Computed values

| compound | system | theory | remark | result |
|---|---|---|---|---|
| C6H4N3⁻ binding to [Cu(H2O)4]⁺ in water to give [Cu(C6H4N3)(H2O)] with release of 3 H2O | ligand, in any protonation state: benzotriazole | ωB97M-V/SMD//B3LYP-D4 with no outer waters | this method missed its lab check; the method's mean absolute error on like measurements is 8.1 log units | log10 of the stability constant at 25 °C 11.8; standard reaction free energy ΔG° at 25 °C -67.5 kJ mol⁻¹ |
| 1L-GeSe in the SnS-type phase | at +2% strain along the zigzag axis with the other axis held, uniform polarization reversal at fixed lattice | r²SCAN+rVV10 | not checked against measurements | barrier to polarisation reversal 373.05 meV per 4-atom cell |